Calculated properties

## CoAgAl$_{2}$ (Fm$\bar{3}$m, cubic)
PET-OMat-S (machine-learned potential) results
polycrystalline longitudinal sound velocity: 5.267 km/s
speed of sound (shear waves, polycrystal): 2.460 km/s
θ$_{D}$^el: 342.4 K

## Gd$_{6}$As$_{2}$P$_{3}$Te (C2/m, monoclinic)
PBEsol results
polycrystalline longitudinal sound velocity: 4.469 km/s
speed of sound (shear waves, polycrystal): 2.644 km/s
θ$_{D}$^el: 301.5 K

## LaMn$_{2}$ (Fd$\bar{3}$m, cubic), using the LaAl$_{2}$ cell parameters
SevenNet-l3i5 (machine-learned potential) results
polycrystalline longitudinal sound velocity: 2.414 km/s
speed of sound (shear waves, polycrystal): 0.756 km/s
θ$_{D}$^el: 90.71 K

## half-Heusler ZrPtPb
HSE06 results
polycrystalline longitudinal sound velocity: 4.242 km/s
speed of sound (shear waves, polycrystal): 2.278 km/s
θ$_{D}$^el: 269.2 K

## cubic NaTaO$_{3}$ (Pm$\bar{3}$m, cubic)
PET-OMat-S (machine-learned potential) results
polycrystalline longitudinal sound velocity: 7.144 km/s
speed of sound (shear waves, polycrystal): 4.058 km/s
θ$_{D}$^el: 577.2 K

## NaCl-type AgCl
SevenNet-0 (machine-learned potential) results
polycrystalline longitudinal sound velocity: 2.817 km/s
speed of sound (shear waves, polycrystal): 0.652 km/s
θ$_{D}$^el: 78.97 K
expt.: longitudinal speed of sound 3.114 km/s (rock salt, 295 K, Hill average of single-crystal elastic constants, ultrasonic pulse), transverse speed of sound 1.206 km/s (rock salt, 300 K, Hill average of single-crystal constants, ultrasonic pulse), Debye temperature 183 K (298 K, calorimetric, room temperature fit)

## Cs2I6Th (#225)
MACE-MPA-0 (machine-learned potential) results
polycrystalline longitudinal sound velocity: 1.534 km/s
speed of sound (shear waves, polycrystal): 0.843 km/s
θ$_{D}$^el: 75.20 K

## TiRhCoPb (F$\bar{4}$3m, cubic)
SevenNet-0 (machine-learned potential) results
remark: not the ground state
polycrystalline longitudinal sound velocity: 3.982 km/s
speed of sound (shear waves, polycrystal): 0.885 km/s
θ$_{D}$^el: 119.3 K